Calculated properties

W grain-boundary diffusion in the (10-13)[1-210] symmetric tilt GB of HCP Ru; r2SCAN (remark: this method missed its lab check); energy of W in the substitutional position above its ground-state configuration there: 0.00 eV; E(W_Ru + V_Ru pair) − E(most stable W state there): 1.99 eV